{"compound": "BaSrH2N2", "space_group": "Amm2", "method": "RPA@r2SCAN", "ΔH_mix relative to SrHN (Cmcm) and BaHN (Cmcm) [meV/atom]": 26.76}